Calculated properties

| Crystal | Case | Method | Remark | Result |
|---|---|---|---|---|
| thermal atomic layer deposition of nickel on Ni(111) from nickel acetylacetonate (Ni(acac)2) and H₂ | doses: 10 Pa for 2 s then 100 Pa for 10 s, with 5 s purges, acac: acetylacetonate | a mean-field microkinetic model on rev-vdW-DF2 (worse than guessing on published processes) | this model missed its lab check; may miss an oxide, with no Hubbard U; the model has no sink for the precursor's carbon, so any that stays limits growth; the precursor may go on decomposing, so the real window may end far lower; the film may be impure | lowest deposition temperature within the ALD window, scanned from 50 to 400 °C 225 °C |
| thermal ALD of Co on Co(0001) from Co(EtCp)2, then O3 | doses: 10 Pa for 2 s then 100 Pa for 10 s, with 5 s purges | a mean-field microkinetic model on optB88-vdW//rev-vdW-DF2 (worse than guessing on published processes) | this model missed its lab check; the growth of metal is probably false, as such processes give oxides; the model has no sink for the precursor's carbon, so any that stays limits growth; saturation is unsure, as dense layers rebuild the surface | lowest deposition temperature within the ALD window, scanned from 50 to 400 °C 300 °C |
| thermal ALD of Cu on Cu(111) from [CuI]3, then HI, then H2 | doses: 10 Pa for 2 s then 100 Pa for 10 s then 100 Pa for 10 s, with 5 s purges | a mean-field microkinetic model on rev-vdW-DF2 (worse than guessing on published processes) | this model missed its lab check; growth may be false or begin too cold, as the functionals may put it too far downhill; rests on which adsorbates are assumed to crowd each other; by-products leave only because the model's crowding weakens their binding | lowest deposition temperature within the ALD window, scanned from 50 to 400 °C 275 °C; maximum ALD window temperature in a 50–400 °C scan 300 °C |
| thermal ALD of TiSi2 on Si/Ti-terminated C54-TiSi2(131) (axes a < b < c) from TiCl4, then SiH4, then H2 | doses: 10 Pa for 2 s then 100 Pa for 10 s then 100 Pa for 10 s, with 5 s purges | a mean-field microkinetic model on optB88-vdW//rev-vdW-DF2 (worse than guessing on published processes) | this model missed its lab check; some by-products' volatility is assumed; saturation is unsure, as dense layers rebuild the surface | lowest deposition temperature within the ALD window, scanned from 50 to 400 °C 400 °C; maximum ALD window temperature in a 50–400 °C scan 400 °C |
| thermal Ru ALD on a Ru(101̄5) surface with Ru(EtBz)(CHD) as precursor followed by O₃ and finally H₂ | doses: 10 Pa for 2 s then 100 Pa for 10 s then 100 Pa for 10 s, with 5 s purges, PhEt: ethylbenzene, chd: 1,3-cyclohexadiene | a mean-field microkinetic model on optB88-vdW//rev-vdW-DF2 (worse than guessing on published processes) | this model missed its lab check; every site acts as a step edge in the model; the precursor already loosens a ligand as it lands; the model has no sink for the precursor's carbon, so any that stays limits growth | lowest deposition temperature within the ALD window, scanned from 50 to 400 °C 50 °C |
| ZrSi₂ grown by thermal ALD on Si-terminated ZrSi₂(021) (indexed with c < a < b) from ZrI₄ and SiH₄ in sequence | doses: 10 Pa for 2 s then 100 Pa for 10 s, with 5 s purges | a mean-field microkinetic model on optB88-vdW//rev-vdW-DF2 (worse than guessing on published processes) | this model missed its lab check; some by-products' volatility is assumed | lowest deposition temperature within the ALD window, scanned from 50 to 400 °C 300 °C; maximum ALD window temperature in a 50–400 °C scan 400 °C |
| thermal-mode ALD Rh on Rh(111) (precursor: RhF₆, co-reactant: N₂H₄) | doses: 10 Pa for 2 s then 100 Pa for 10 s, with 5 s purges | a mean-field microkinetic model on rev-vdW-DF2 (worse than guessing on published processes) | this model missed its lab check; saturation is unsure, as dense layers rebuild the surface; rests on which adsorbates are assumed to crowd each other; the precursor may go on decomposing, so the real window may end far lower; the film may be impure; by-products leave only because the model's crowding weakens their binding; the window has gaps; near this end, the outcome rests on a by-product's vapour pressure, which is very unsure; near this end, the cycles swing, perhaps falsely, and their mean is taken | lowest deposition temperature within the ALD window, scanned from 50 to 400 °C 100 °C |
| Pt(acac)2/O₃ thermal ALD of Pt on the Pt(111) substrate with an extra H₂ step ending each cycle | doses: 10 Pa for 2 s then 100 Pa for 10 s then 100 Pa for 10 s, with 5 s purges, acac: acetylacetonate | a mean-field microkinetic model on r²SCAN+rVV10//rev-vdW-DF2 (worse than guessing on published processes) | this model missed its lab check; the model has no sink for the precursor's carbon, so any that stays limits growth | lowest deposition temperature within the ALD window, scanned from 50 to 400 °C 50 °C |
| Ir growth on Ir(211) by thermal ALD with alternating pulses of Ir(C₂H₄)₂(acac) and N₂H₄ | doses: 10 Pa for 2 s then 100 Pa for 10 s, with 5 s purges, acac: acetylacetonate | a mean-field microkinetic model on RPBE//rev-vdW-DF2 (worse than guessing on published processes) | this model missed its lab check; every site acts as a step edge in the model; the model has no sink for the precursor's carbon, so any that stays limits growth | lowest deposition temperature within the ALD window, scanned from 50 to 400 °C 275 °C |